Simulation summary

Q: What does transition-state theory on rev-vdW-DF2//r²SCAN+rVV10 give for the reaction [C6H6N]* + HfCp2Me2 → Me* + [C6H6N]Hf(C5H5)2Me* (HfCp2Me2 = bis(cyclopentadienyl)dimethylhafnium) at a full inhibitor layer of aniline (bound by aniline → C6H6N* + ½ H2; 1.9 per nm²) on clean (0001) surface of ruthenium (1.57 nm² cell, gas at 10 Pa) (remark: not checked against measurements; from a constrained structure, not a true saddle; the product can fall back, so it assumes a further step that takes 1 s; with estimated vibrations)?
A: The log10 of the site-normalised net rate (s⁻¹) at 150 °C, parallel reactions not considered is 1.9, the log10 of the site-normalised net rate (s⁻¹) at 250 °C, parallel reactions not considered is -1.3 and the log10 of the site-normalised net rate (s⁻¹) at 350 °C, parallel reactions not considered is -3.4.

Q: What does transition-state theory on rev-vdW-DF2//r²SCAN+rVV10 give for the reaction MoCp2H2 → MoH(C5H5)2* + H* (MoCp2H2 = bis(cyclopentadienyl)dihydridomolybdenum) at a full inhibitor layer of butanethiol (bound by BuSH → C4H9S* + ½ H2; 6.1 per nm²), less one molecule per cell, on clean (110) surface of tungsten (1.48 nm² cell, gas at 10 Pa) (remark: not checked against measurements; assumes that the H is carried off; from a constrained structure, not a true saddle; other bonds change too; the inhibitors move aside, over an unknown barrier; the reference layer relaxed to a lower form; the top may be a constrained point on the way into the layer; with estimated vibrations)?
A: The log10 of the site-normalised net rate (s⁻¹) at 150 °C, parallel reactions not considered is -21.1, the log10 of the site-normalised net rate (s⁻¹) at 250 °C, parallel reactions not considered is -17.3 and the log10 of the site-normalised net rate (s⁻¹) at 350 °C, parallel reactions not considered is -14.7.

Task: estimate the transition-state theory on rev-vdW-DF2//r²SCAN+rVV10 result for the reaction [C2H3O2]* + HfCp(OMe)3 → OMe* + [C2H3O2]Hf(C5H5)(OMe)2* (HfCp(OMe)3 = (cyclopentadienyl)trimethoxohafnium) at a full inhibitor layer of acetic acid (bound by AcOH → C2H3O2* + ½ H2; 6.7 per nm²) on bare Cu(111) (1.48 nm² cell, gas at 10 Pa) (remark: not checked against measurements; a higher saddle may lie on the way; a product has no bond to the surface, and might desorb; a surface atom is drawn up, over an unknown barrier; from a constrained structure, not a true saddle; the product can fall back, so it assumes a further step that takes 1 s; with estimated vibrations).
Answer: log10 of the site-normalised net rate (s⁻¹) at 150 °C, parallel reactions not considered -32.9, log10 of the site-normalised net rate (s⁻¹) at 250 °C, parallel reactions not considered -29.8 and log10 of the site-normalised net rate (s⁻¹) at 350 °C, parallel reactions not considered -27.6

Task: estimate the transition-state theory on HSE06-D3(BJ)//r²SCAN+rVV10 result for the reaction [C8H17O3P]H* + HfCl4 → [C8H17O3P]HfCl3* + HCl at a full inhibitor layer of octylphosphonic acid (bound by OctPO3H2 + OH* → PC8H18O3* + H2O; 4.1 per nm²) on amorphous SiO₂ film surface with an areal OH density of 4.1/nm² (1.45 nm² cell, gas at 10 Pa) (remark: not checked against measurements; a chelated product may be lower; a higher saddle may lie on the way; from a constrained structure, not a true saddle; one patch of a glass that a learned potential made; the separated products may be too high; the slab has a lower form; the top may be a constrained point on the way into the layer; with estimated vibrations).
Answer: log10 of the site-normalised net rate (s⁻¹) at 150 °C, parallel reactions not considered -1.7, log10 of the site-normalised net rate (s⁻¹) at 250 °C, parallel reactions not considered -1.5 and log10 of the site-normalised net rate (s⁻¹) at 350 °C, parallel reactions not considered -1.3

Q: What does transition-state theory on rev-vdW-DF2//r²SCAN+rVV10 give for the reaction HfCp(NMe2)3 → HfCp(NMe2)3* (between the inhibitors; HfCp(NMe2)3 = (cyclopentadienyl)tris(dimethylamido)hafnium) at a full inhibitor layer of 1,3-dimethylimidazol-2-ylidene (bound by IMe + H* → C5H9N2*; 0.8 per nm²) on amorphous HfO₂ film surface with an areal OH density of 6.7/nm² (1.19 nm² cell, gas at 10 Pa) (remark: not checked against measurements; from a constrained structure, not a true saddle; one patch of a glass that a learned potential made; the product can fall back, so it assumes a further step that takes 1 s; the top may be a constrained point on the way into the layer; with estimated vibrations)?
A: The log10 of the site-normalised net rate (s⁻¹) at 150 °C, parallel reactions not considered is -1.8, the log10 of the site-normalised net rate (s⁻¹) at 250 °C, parallel reactions not considered is -5.1 and the log10 of the site-normalised net rate (s⁻¹) at 350 °C, parallel reactions not considered is -7.4.

Q: What does transition-state theory on r²SCAN+rVV10 give for the reaction [C5H9O2]* + Mo(CO)6 → [C5H9O2]Mo(CO)5* + CO at a full inhibitor layer of pivalic acid (bound by tBuCOOH → C5H9O2* + ½ H2; 3.9 per nm²), less one molecule per cell, on TiN(100) (clean surface) (1.78 nm² cell, gas at 10 Pa) (remark: not checked against measurements; from a constrained structure, not a true saddle; its electronic state is in doubt; the final products' energy is unknown; with estimated vibrations)?
A: The log10 of the site-normalised net rate (s⁻¹) at 150 °C, parallel reactions not considered is -50.6, the log10 of the site-normalised net rate (s⁻¹) at 250 °C, parallel reactions not considered is -41.3 and the log10 of the site-normalised net rate (s⁻¹) at 350 °C, parallel reactions not considered is -35.0.

Q: What does transition-state theory on optB88-vdW//r²SCAN+rVV10 give for the reaction O-H* + HfCpCl3 → O-HfCl3* + CpH (HfCpCl3 = trichloro(cyclopentadienyl)hafnium) on amorphous RuO₂ film on Ru(0001) bearing 3.8 OH/nm² (model of the native oxide on Ru) (1.57 nm² cell, gas at 10 Pa) (remark: r2SCAN+rVV10 missed its lab check on sticking probabilities; a structure isn't fully relaxed; includes a change of the surface's moments; its electronic state is in doubt; one patch of a glass that a learned potential made)?
A: The log10 of the site-normalised net rate (s⁻¹) at 150 °C, parallel reactions not considered is 2.8, the log10 of the site-normalised net rate (s⁻¹) at 250 °C, parallel reactions not considered is 4.0, the log10 of the site-normalised net rate (s⁻¹) at 350 °C, parallel reactions not considered is 4.0 and the log10 of the site-normalised net rate (s⁻¹) at 450 °C, parallel reactions not considered is 4.0.

Q: What does transition-state theory on rev-vdW-DF2//r²SCAN+rVV10 give for the reaction [C4H9S]* + MoCl5 → Cl* + [C4H9S]MoCl4 at a full inhibitor layer of butanethiol (bound by BuSH → C4H9S* + H*; 4.4 per nm²) on NiSi(010) (bare, space group Pnma, shortest axis b) (1.13 nm² cell, gas at 10 Pa) (remark: not checked against measurements; each molecule is taken to wait as the bound ion; from a constrained structure, not a true saddle; other bonds change too; the adsorbed precursor is ionized, so this holds only at about one per cell; the products lie above the transition state; the slab has a lower form; with estimated vibrations)?
A: The log10 of the site-normalised net rate (s⁻¹) at 250 °C, parallel reactions not considered is -2.0, the log10 of the site-normalised net rate (s⁻¹) at 400 °C, parallel reactions not considered is -1.7 and the log10 of the site-normalised net rate (s⁻¹) at 550 °C, parallel reactions not considered is -1.4.

Task: estimate the transition-state theory on r²SCAN+rVV10 result for the reaction Mo(cht)(CO)3 → Mo(cht)(CO)2* + CO* (Mo(cht)(CO)3 = tricarbonyl(cycloheptatriene)molybdenum) at a full inhibitor layer of acetic acid (bound by AcOH → C2H3O* + O* + ½ H2; 3.9 per nm²), less one molecule per cell, on bare Mo(110) (1.54 nm² cell, gas at 10 Pa) (remark: not checked against measurements; a higher saddle may lie on the way; the product can fall back, so it assumes a further step that takes 1 s; with estimated vibrations).
Answer: log10 of the site-normalised net rate (s⁻¹) at 150 °C, parallel reactions not considered 1.2, log10 of the site-normalised net rate (s⁻¹) at 250 °C, parallel reactions not considered 1.1 and log10 of the site-normalised net rate (s⁻¹) at 350 °C, parallel reactions not considered -0.1

Task: estimate the transition-state theory on rev-vdW-DF2//r²SCAN+rVV10 result for the reaction O-H* + MoO2(acac)2 → O-MoO2(acac)* + Hacac (MoO2(acac)2 = bis(acetylacetonato)dioxomolybdenum) at a full inhibitor layer of acetylacetone (enol) (bound by Hacac + OH* → C5H7O2* + H2O; 3.6 per nm²) on amorphous Al₂O₃ film surface with an areal OH density of 7.2/nm² (1.11 nm² cell, gas at 10 Pa) (remark: not checked against measurements; crowded by its periodic images; one patch of a glass that a learned potential made; the slab has a lower form; with estimated vibrations).
Answer: log10 of the site-normalised net rate (s⁻¹) at 150 °C, parallel reactions not considered -27.4, log10 of the site-normalised net rate (s⁻¹) at 250 °C, parallel reactions not considered -23.1 and log10 of the site-normalised net rate (s⁻¹) at 350 °C, parallel reactions not considered -20.1

Task: estimate the transition-state theory on rev-vdW-DF2//r²SCAN+rVV10 result for the reaction Ta(NMe2)5 → Ta(NMe2)4* + NMe2* (Ta(NMe2)5 = pentakis(dimethylamido)tantalum) at a full inhibitor layer of aniline (bound by aniline → C6H6N* + ½ H2; 3.9 per nm²) on clean c-TaN(100), distorted (1.54 nm² cell, gas at 10 Pa) (remark: not checked against measurements; a structure isn't fully relaxed; from a constrained structure, not a true saddle; its electronic state is in doubt; the final products' energy is unknown; the ideal slab's distortion is peculiar to this cell; with estimated vibrations).
Answer: log10 of the site-normalised net rate (s⁻¹) at 150 °C, parallel reactions not considered -78.8, log10 of the site-normalised net rate (s⁻¹) at 250 °C, parallel reactions not considered -64.8 and log10 of the site-normalised net rate (s⁻¹) at 350 °C, parallel reactions not considered -55.3